1. ordered Sr₂Zn₀.₅Cd₀.₅O₃ in C2/m: DFT-PBEsol isotropic shear modulus μ (Hill approximation) 46.35 GPa, Young's modulus (Voigt–Reuss–Hill average) 119.7 GPa, highest zone-center phonon frequency of the computed cell 606.5 1/cm, Poisson's ratio (Voigt–Reuss–Hill average) 0.291, vL (polycrystal) 5.292 km/s, speed of sound (shear waves, polycrystal) 2.871 km/s
2. La₆GeTe₅ in C2/m: MACE-MPA-0 (machine-learned potential) isotropic shear modulus μ (Hill approximation) 26.64 GPa, Young's modulus (Voigt–Reuss–Hill average) 68.18 GPa, Poisson's ratio (Voigt–Reuss–Hill average) 0.279, vL (polycrystal) 3.702 km/s, speed of sound (shear waves, polycrystal) 2.048 km/s, θD from elastic constants 210.4 K
3. Ru₄Ir₃RhCo₆ in Pm: PET-OMat-S (machine-learned potential) isotropic shear modulus μ (Hill approximation) 135.3 GPa, Young's modulus (Voigt–Reuss–Hill average) 338.2 GPa, highest zone-center phonon frequency of the computed cell 258.0 1/cm, excess enthalpy over a mechanical mixture of R3m Ru₂Rh₂Co₃ and R3m Ru₂Ir₂Co₃ -1.227 meV/atom, Poisson's ratio (Voigt–Reuss–Hill average) 0.250, vL (polycrystal) 5.556 km/s
4. NaGeP in P6₃mc: PET-OMAD-S (machine-learned potential) isotropic shear modulus μ (Hill approximation) 26.44 GPa, Young's modulus (Voigt–Reuss–Hill average) 65.42 GPa, c11 98.40 GPa, c12 22.81 GPa, c13 20.35 GPa, c33 60.10 GPa
5. KAgO₂ in Cmcm: DFT-r2SCAN isotropic shear modulus μ (Hill approximation) 16.47 GPa, Young's modulus (Voigt–Reuss–Hill average) 42.85 GPa, Poisson's ratio (Voigt–Reuss–Hill average) 0.301, vL (polycrystal) 3.809 km/s, speed of sound (shear waves, polycrystal) 2.033 km/s, θD from elastic constants 255.0 K
6. Hf4Ir4Co4Zn3In in P-43m: PET-OMat-S (machine-learned potential) isotropic shear modulus μ (Hill approximation) 66.64 GPa, Young's modulus (Voigt–Reuss–Hill average) 178.2 GPa, highest zone-center phonon frequency of the computed cell 212.6 1/cm, excess enthalpy over a mechanical mixture of F4̄3m HfIrCoIn and F4̄3m HfIrCoZn 5.637 meV/atom, Poisson's ratio (Voigt–Reuss–Hill average) 0.337, vL (polycrystal) 4.421 km/s
7. SrCa₂Ni₉ in R3̄m: SevenNet-l3i5 (machine-learned potential) isotropic shear modulus μ (Hill approximation) 45.09 GPa, Young's modulus (Voigt–Reuss–Hill average) 117.9 GPa, c11 154.2 GPa, c12 73.06 GPa, c13 70.50 GPa, c33 183.6 GPa
8. CsVCl₆ in F4̄3m: SevenNet-l3i5 (machine-learned potential) isotropic shear modulus μ (Hill approximation) 1.85 GPa, Young's modulus (Voigt–Reuss–Hill average) 4.92 GPa, c11 6.44 GPa, c12 4.13 GPa, c44 2.53 GPa, Poisson's ratio (Voigt–Reuss–Hill average) 0.333
9. FePtMn₂Ni₄ in Amm2: PET-OMat-S (machine-learned potential) isotropic shear modulus μ (Hill approximation) 74.27 GPa, Young's modulus (Voigt–Reuss–Hill average) 190.4 GPa, highest zone-center phonon frequency of the computed cell 272.0 1/cm, Poisson's ratio (Voigt–Reuss–Hill average) 0.282, vL (polycrystal) 4.901 km/s, speed of sound (shear waves, polycrystal) 2.701 km/s
10. Co₂Cu₅ in I4/mmm: MACE-MPA-0 (machine-learned potential) isotropic shear modulus μ (Hill approximation) 58.59 GPa, Young's modulus (Voigt–Reuss–Hill average) 154.4 GPa, c11 236.3 GPa, c12 59.05 GPa, c13 119.5 GPa, c33 202.7 GPa
11. ZrS2I2 in C2/m: rVV10 isotropic shear modulus μ (Hill approximation) 9.96 GPa, Young's modulus (Voigt–Reuss–Hill average) 25.43 GPa, Poisson's ratio (Voigt–Reuss–Hill average) 0.277
12. NaLa₂TlSe₄ in P2/m: WC isotropic shear modulus μ (Hill approximation) 21.51 GPa, Young's modulus (Voigt–Reuss–Hill average) 54.73 GPa, Poisson's ratio (Voigt–Reuss–Hill average) 0.272, vL (polycrystal) 3.478 km/s, speed of sound (shear waves, polycrystal) 1.946 km/s, θD from elastic constants 207.6 K
13. Sc₄BiTe₂S in Pmmm: PET-OMat-S (machine-learned potential) isotropic shear modulus μ (Hill approximation) 29.56 GPa, Young's modulus (Voigt–Reuss–Hill average) 77.22 GPa, highest zone-center phonon frequency of the computed cell 271.4 1/cm, Poisson's ratio (Voigt–Reuss–Hill average) 0.306, vL (polycrystal) 4.267 km/s, speed of sound (shear waves, polycrystal) 2.255 km/s
14. Ta₅TiWCo₅ in Cm: MACE-MPA-0 (machine-learned potential) (remark: not the ground state; doubtful: it relaxed to a cell whose proportions differ from the given one's by over 8%) isotropic shear modulus μ (Hill approximation) 55.72 GPa, Young's modulus (Voigt–Reuss–Hill average) 154.0 GPa, highest zone-center phonon frequency of the computed cell 239.2 1/cm, excess enthalpy over a mechanical mixture of Immm Ti₆WCo₅ and Immm Ta₆WCo₅ -21.30 meV/atom, Poisson's ratio (Voigt–Reuss–Hill average) 0.382, vL (polycrystal) 4.629 km/s
15. Si5Ge3N16 in P-1: PET-OMat-S (machine-learned potential) isotropic shear modulus μ (Hill approximation) 292.7 GPa, Young's modulus (Voigt–Reuss–Hill average) 654.4 GPa, highest zone-center phonon frequency of the computed cell 1011 1/cm, excess enthalpy over a mechanical mixture of Pa3̄ SiN₂ and Pa3̄ GeN₂ 23.01 meV/atom, Poisson's ratio (Voigt–Reuss–Hill average) 0.118, vL (polycrystal) 11.56 km/s
16. ordered InAs₀.₄Sb₀.₆ in Imm2: DFT-PBEsol isotropic shear modulus μ (Hill approximation) 22.54 GPa, Young's modulus (Voigt–Reuss–Hill average) 58.31 GPa, Poisson's ratio (Voigt–Reuss–Hill average) 0.293, empirically estimated Vickers hardness 3.404 GPa, vL (polycrystal) 3.688 km/s, speed of sound (shear waves, polycrystal) 1.995 km/s